## Rh2PdZn3 in P4/mmm, (101) facet, 11.3 Å slab
DFT (PBEsol) results
surface formation energy: 2.13 J/m²

## Ba2CuO3 in Immm, (100) facet, 3.8 Å slab
DFT (PBEsol) results
remark: doubtful
density of states within about 0.2 eV of the Fermi energy: 0.262 states/eV per atom

## GaBN2 in P3m1, (11-20) facet, 7.2 Å slab
GW (G0W0@r2SCAN) results
theoretical bandgap energy: 4.04 eV

## HfZr2Co3 in P-3m1, (10-10) surface, 3.8 Å film
r2SCAN meta-GGA results
remark: doubtful
net spin moment: 0.37 Bohr magnetons per atom

## Ti6In2N in P4/mmm
DFT (PBEsol) results
bulk modulus: 138 GPa

## Sr2UCu2S5 in C2/m, (010) facet, 7.8 Å slab
DFT (PBEsol) results
ionization potential: 3.83 eV

## SrTlO2Br in P21/m, (010) facet, 6.5 Å slab
PBEsol+D3(BJ) results
ionization potential: 5.37 eV

## HfTiBr6 in P-31m
rVV10 results
density of states within about 0.4 eV of the Fermi energy: 0.551 states/eV per atom
spin polarization P close to the Fermi level: 42.78 %

## K2MnHgCl6 in P-1
r2SCAN+rVV10 results
remark: not the ground state; doubtful: it includes the strain energy of another functional's geometry
formation energy per atom: -1.67 eV/atom

## ordered NbAs0.25P0.75 in Pmm2, V_Nb^{0} (site 6 of 6), 32-atom cell, chemical potentials of the pure elements
optB88-vdW results
remark: doubtful: it includes the strain energy of another functional's geometry
defect formation enthalpy ΔH_f: 4.12 eV

## Mg5Zn in R32, (10-10) surface, 7.7 Å film
HSE06 hybrid DFT results
density of states within about 0.2 eV of the Fermi energy: 0.366 states/eV per atom

## CrSbS3 in Pnma, (001) facet, 6.3 Å slab
mBEEF results
electron affinity (EA): 4.08 eV